{"compound": "Hf₅Ru₆Sn(001)", "space_group": "Immm, orthorhombic", "system": "13.6 Å film", "method": "N12", "remark": "doubtful: it includes the strain energy of another functional's geometry", "E_surf [J/m2]": 2.7}
{"compound": "Ag₂In₂Sn", "space_group": "P4/mbm, tetragonal", "method": "PBEsol", "unit-cell parameter a [Å]": 8.131, "cell length c [Å]": 3.290, "crystallographic density Dx [g/cm^3]": 8.613, "mean distance to the closest neighbouring atom [Å]": 2.920, "min. internuclear distance [Å]": 2.840}